Q: What does r2SCAN give for an O atom (bonded to 4 Zn; 2.87 Å from the defect) at an O vacancy holding one H (charge -1; as H on metal; the missing O was bonded to 2 In and 2 Zn; nearest metals Zn at 1.9 Å, In at 2.0 Å, In at 2.5 Å, Zn at 2.8 Å and In at 3.5 Å) in amorphous InGaZnO$_4$ generated with a cooling rate of 270 K/ps (remark: such values missed their lab check; a learned potential made the glass; metals trap two of the electrons, and in HSE06 such forms are almost never as stable as charge +1; includes a lasting rearrangement of the glass)?
A: The C_Q (e²qQ/h) of ¹⁷O is 0.58 MHz and the quadrupole asymmetry parameter η is 0.83.